When Ta₂WTi intermetallic (P4/mmm) is calculated with PBEsol, the formation enthalpy is 0.00 eV/atom.

When neodymium rhenium germanide (NdReGe) (P4/nmm) is calculated with r2SCAN (remark: doubtful), the average DOS within approximately ±0.4 eV of the Fermi level is 1.571 states/eV per atom.

When Ti₂ON (P4/mmm) is calculated with RPA@r2SCAN, the formation enthalpy is -2.15 eV/atom.

When TiCl₂I₂ (Cmmm) is calculated with MS-B86bl, the calculated energy gap is 0.84 eV.

We ran HSE06 on ZnGa₂Se₂S₂ (Cmm2) (1/1 SL) and found that its mean nearest-neighbour (NN) distance of sulfur for a coordination number of 3 is 2.327 Å.

When CsGdSeS (P2/c) (2 + 2 superlattice) is calculated with HSE12s, the maximum site-projected spin moment is 7.039 μ_B.

When SiGeO₄ (P222₁) (4/4 SL) is calculated with LAK, the CBM effective mass is 0.68 m_0.

We ran BEEF-vdW on Mn2NiPdAl4 (Pmmm) (1 + 1 superlattice) and found that its formation enthalpy is -0.52 eV/atom.

We ran PBEsol on Ta2Pd5Ir5 (P2/c) (2 + 2 superlattice) and found that its formation enthalpy is -0.35 eV/atom.

We ran r2SCAN on thallium potassium sulfide (TlKS) (Pnma) and found that its directionally averaged hole effective mass (harmonic mean) is 1.863 m_0.

We ran PET-OMat-S (machine-learned potential) on Pd₄CoNi intermetallic (P4/nmm) and found that its average volume per atom is 13.9 Å³/atom.

When strontium rhodium oxide (SrRhO) (P4₂/mmc) is calculated with SevenNet-l3i5 (machine-learned potential) (remark: doubtful: it relaxed to a cell whose proportions differ from the given one's by over 8%), the bulk modulus K is 76 GPa.